First-principles data

## Sr₂FeTcO₆ (I4/m, #87)
r²SCAN+U results
magnetization: 0.29 T
spin polarization of the density of states at the Fermi level: -100 %

## Mo2Ni3Si (Amm2)
r²SCAN results
magnetization: 0.10 T
spin polarization of the density of states at the Fermi level: 20 %

## Sc4GeC2 (Cmcm)
r²SCAN results
magnetization: 0.065 T
spin polarization of the density of states at the Fermi level: 75 %

## Sr2Ni2Ir (Immm)
r²SCAN results
magnetization: 0.021 T
spin polarization of the density of states at the Fermi level: -22 %